Calculated properties

| Formula | Space group | System | Theory | Remark | Result |
|---|---|---|---|---|---|
| In$_{5}$AlAs$_{2}$Sb$_{4}$ | Pm, #6 | Sn incorporated on the In sublattice (site 1 of 5), 1/10 substitution | PET-OMat-S (machine-learned potential) | - | ΔE$_{sub}$ 0.39 eV |
| HfGa2-type TiAl$_{2}$(001) surface | - | slab thickness = 18.1 Å | WC | - | D(E) averaged from about 0.2 eV below to about 0.2 eV above E$_{F}$ 0.446 states/eV per atom |
| KNaHgTe$_{2}$ | I$\bar{4}$m2, #119 | - | DSH | - | calculated maximum gap around the Fermi energy 1.230 eV; calculated energy gap between occupied and unoccupied states 1.230 eV |
| TaMoN(101) surface | P4/nmm, #129 | slab thickness = 5.7 Å | optB88-vdW | - | E$_{vac}$ − E$_{F}$ 4.30 eV |
| ZrSnTe2S2 | - | sheet | DFT (LDA) | - | D(E) averaged from about 0.4 eV below to about 0.4 eV above E$_{F}$ 0.284 states/eV per atom |
| In$_{3}$AlP$_{3}$Sb | Pm, #6 | neutral Al antisite on the Sb site, 32-atom simulation cell | hybrid DFT (HSE06) | doubtful: the k-points may have missed a band edge, or a crossing of bands | calculated maximum gap around the Fermi energy 0.532 eV; calculated energy gap between occupied and unoccupied states 0.532 eV |
| Ta$_{5}$WC$_{6}$ | C2/m, #12 | neutral C vacancy (next to 6 Ta), 36-atom cell, μ$_{i}$ = μ$_{i}$(pure element) | hybrid DFT (HSE06) | doubtful: it includes the strain energy of another functional's geometry | defect formation enthalpy ΔH$_{f}$ 0.41 eV |
| RbCuF3 | - | (100) film, about 12 Å thick, with H for the outermost F | hybrid DFT (HSE06) | doubtful | calculated band gap E$_{g}$ 0.47 eV |